Si(111):H (1 H per top Si) after H → F exchange at 2.6 sites/nm², recoil ejection of F from the surface, PKA: outermost F with 1 F–Si bond to the surface, direction: outward normal, cell: 1.15 nm², temperature: 0 K
functional: r2SCAN meta-GGA
pre-recoil F–Si bond distance between the kicked species and the surface: 1.62 angstrom
Bader partial charge on the recoil fluorine atom before it is kicked: -0.86 e